Computed values

crystal; space group; method; remark; result
YGaAl2N4; P3m1, No. 156; revPBE; -; E_f -0.86 eV atom⁻¹
MnGaTe2I; P2/m, No. 10; DFT (PBEsol); doubtful: it relaxed to a cell whose proportions differ from the given one's by over 8%; magnetization M 0.00 μB/atom